compound & system & functional & remark & E(singlet) − E(triplet) [eV] \\
\hline
gaseous MoCl4(PMe3) & name: tetrachloro(trimethylphosphine)molybdenum & r2SCAN-D4//ωB97X-D3(BJ) & the singlet is spin-contaminated, so the true gap is probably about twice this & 0.38 \\